First-principles data

- 4H-carborundum, complex of a Si-on-C antisite defect and a C monovacancy, 4H polytype, charge +1, spin 1/2, on the quasi-cubic site of C and the quasi-cubic site of C, about C1 symmetry, nucleus: C with 4 Si at 1.86 to 1.90 Å, 3.78 Å from the atom with the most spin: r2SCAN on HSE06 geometries net spin on the atom (in its Voronoi cell) 0.048 electrons
- Si dangling bond with two Si and one O back bonds near the interface of Si(001) with a HfO2/SiO2 stack, 0.5 Å into the Si from interface 4, the lower (001) face of Si against SiO2, total charge 0, reaction: Si-H + H2O → Si-OH + H2: HSE (remark: one path at one site in one model; the products have a lower arrangement; not checked against measurements) reverse barrier 1.40 eV
- cyclo[CCCH2CH2CHCHCH2CH2](ads) + O(ads) → cyclo[CCCH2CH2CHCHCH2CH](ads) + OH(ads) on Ru(0001): r2SCAN+rVV10//rev-vdW-DF2 (remark: the same calculation in rev-vdW-DF2 missed its lab check) activation barrier from the separately adsorbed reactants 1.58 eV
- pristine Mo(110), reaction MoOF4 → MoOF4* (between the inhibitors) at a full inhibitor layer of butanethiol (bound by BuSH → C4H9S* + ½ H2; 5.9 per nm²), less one molecule per cell,, 1.54 nm² cell: rev-vdW-DF2//r2SCAN+rVV10 (remark: not checked against measurements; the adsorbed precursor is ionized, so this holds only at about one per cell; the inhibitors move aside, over an unknown barrier; the top may be a constrained point on the way into the layer) activation barrier (from the adsorbed state) 0.29 eV